Calculated properties

ZrBr2 (P63/mmc), temperature: 900, bands: hse06, carriers: holes, doping: 19 by AMSET without the carriers' screening of phonons (r2SCAN's bands fitted to HSE06's, with spin-orbit coupling) => AMSET thermopower at 900 K for 10¹⁹ cm⁻³ hole doping 481 uV/K, peak thermoelectric power factor (PF) for holes calculated with AMSET at 900 K 50.9 μW/(cm K²), doping-optimised p-type AMSET power factor along the most favourable axis at 900 K 76.1 μW/(cm K²), best-to-worst-axis S²σ ratio at 900 K from AMSET, at the hole concentration that maximises the best-axis S²σ 166.9, peak p-type ZT at 900 K with an assumed lattice thermal conductivity 2.38
Cs₄InNbP₄ (I222, orthorhombic), temperature: 900, bands: hse06, carriers: holes, doping: 19 by AMSET without the carriers' screening of phonons (r2SCAN's bands fitted to HSE06's, with spin-orbit coupling) => AMSET thermopower at 900 K for 10¹⁹ cm⁻³ hole doping 457 uV/K, peak thermoelectric power factor (PF) for holes calculated with AMSET at 900 K 1.4 μW/(cm K²), doping-optimised p-type AMSET power factor along the most favourable axis at 900 K 3.8 μW/(cm K²), best-to-worst-axis S²σ ratio at 900 K from AMSET, at the hole concentration that maximises the best-axis S²σ 30.1, peak p-type ZT at 900 K with an assumed lattice thermal conductivity 0.12
cubic antiperovskite IK₃O, temperature: 900, bands: hse06, carriers: holes, doping: 19 by AMSET without the carriers' screening of phonons (r2SCAN's bands fitted to HSE06's, with spin-orbit coupling) => AMSET thermopower at 900 K for 10¹⁹ cm⁻³ hole doping 676 uV/K, peak thermoelectric power factor (PF) for holes calculated with AMSET at 900 K 3.2 μW/(cm K²), doping-optimised p-type AMSET power factor along the most favourable axis at 900 K 3.2 μW/(cm K²), best-to-worst-axis S²σ ratio at 900 K from AMSET, at the hole concentration that maximises the best-axis S²σ 1.0, peak p-type ZT at 900 K with an assumed lattice thermal conductivity 0.27
AgInTeSe (I212121), temperature: 900, bands: hse06, carriers: holes, doping: 19 by AMSET without the carriers' screening of phonons (r2SCAN's bands fitted to HSE06's, with spin-orbit coupling) => AMSET thermopower at 900 K for 10¹⁹ cm⁻³ hole doping 442 uV/K
As₃PSn₂Zn₂ (C2, monoclinic) by AMSET without the carriers' screening of phonons (r2SCAN's bands fitted to HSE06's, with spin-orbit coupling) => AMSET thermopower at 900 K for 10¹⁹ cm⁻³ hole doping 430 uV/K, intrinsic hole–polar-phonon scattering rate at 900 K 42.4 per ps
As₃PSn₂ (Cm, monoclinic), temperature: 900, bands: hse06, carriers: holes, doping: 19 by AMSET without the carriers' screening of phonons (r2SCAN's bands fitted to HSE06's, with spin-orbit coupling) => AMSET thermopower at 900 K for 10¹⁹ cm⁻³ hole doping 464 uV/K, peak thermoelectric power factor (PF) for holes calculated with AMSET at 900 K 65.8 μW/(cm K²), doping-optimised p-type AMSET power factor along the most favourable axis at 900 K 81.0 μW/(cm K²), best-to-worst-axis S²σ ratio at 900 K from AMSET, at the hole concentration that maximises the best-axis S²σ 1.4, peak p-type ZT at 900 K with an assumed lattice thermal conductivity 2.03
half-Heusler RuTeZr, temperature: 900, bands: hse06, carriers: holes, doping: 19 by AMSET without the carriers' screening of phonons (r2SCAN's bands fitted to HSE06's, with spin-orbit coupling) => AMSET thermopower at 900 K for 10¹⁹ cm⁻³ hole doping 599 uV/K, peak thermoelectric power factor (PF) for holes calculated with AMSET at 900 K 88.3 μW/(cm K²), doping-optimised p-type AMSET power factor along the most favourable axis at 900 K 88.3 μW/(cm K²), best-to-worst-axis S²σ ratio at 900 K from AMSET, at the hole concentration that maximises the best-axis S²σ 1.0, peak p-type ZT at 900 K with an assumed lattice thermal conductivity 2.65
IrLiSiTi (F4̄3m, cubic), temperature: 900, bands: hse06, carriers: holes, doping: 19 by AMSET without the carriers' screening of phonons (r2SCAN's bands fitted to HSE06's, with spin-orbit coupling) => AMSET thermopower at 900 K for 10¹⁹ cm⁻³ hole doping 624 uV/K, peak thermoelectric power factor (PF) for holes calculated with AMSET at 900 K 78.7 μW/(cm K²), doping-optimised p-type AMSET power factor along the most favourable axis at 900 K 78.7 μW/(cm K²), best-to-worst-axis S²σ ratio at 900 K from AMSET, at the hole concentration that maximises the best-axis S²σ 1.0, peak p-type ZT at 900 K with an assumed lattice thermal conductivity 2.42